DFT results

CH3C(O)NCH adsorbed on Co(0001) by rev-vdW-DF2 → shortest C–Co bond length between adsorbate and surface 1.88 Å, shortest N–Co bond length between adsorbate and surface 1.99 Å, shortest O–Co bond length between adsorbate and surface 2.08 Å, max. C-H bond length (adsorbate) 1.10 Å, internal C-N bond length of the adsorbate 1.38 Å, intra-adsorbate C–C bond length 1.49 Å